First-principles data

[revTPSS] InSbSTe2, ultrathin sheet (remark: doubtful): conduction band minimum below the vacuum level = 5.28 eV
[HSE06@PBE] TlGaTe2, sheet, +0.75% uniaxial strain in its plane, at right angles to a shortest lattice vector (remark: doubtful): conduction band minimum below the vacuum level = 3.80 eV